Simulation summary

CH₃CH(CH₃)CHC(CH₃)CH₃* → CH₃C(CH₃)CHC(CH₃)CH₃* + H* on Ru(101̄1) by harmonic transition-state theory on rev-vdW-DF2 (remark: this method missed its lab check on barriers) -> log10 of the forward rate constant in s⁻¹ at 200 °C 11.7, log10 of the forward rate constant in s⁻¹ at 300 °C 11.9, log10 of the forward rate constant in s⁻¹ at 400 °C 12.1, common logarithm of the rate constant of the back reaction in s⁻¹ per site, at 300 °C and unit coverages 6.7, log10 of the reactive sticking coefficient at 300 °C 0.0
reaction Mo(C6H6)2* → Mo(cyclo[CCHCHCHCHCH])(C6H6)* + H* on Mo(110) precovered with 11.4 H per nm², supercell area of 1.75 nm² by harmonic transition-state theory on rev-vdW-DF2 (remark: this method missed its lab check on clean surfaces' barriers; the barrier may be too high, as the path starts above the reactants' lowest state; may be too fast, as any rise to the separated fragments isn't counted) -> log10 of the forward rate constant in s⁻¹ at 200 °C 5.5, log10 of the forward rate constant in s⁻¹ at 300 °C 6.7, log10 of the forward rate constant in s⁻¹ at 400 °C 7.6